Computed values

Calculations on the gallium aluminum nitride GaAl2N3 in No. 119 with DFT-PBEsol (remark: without LO-TO splitting) yield a top optical phonon of 766 cm⁻¹.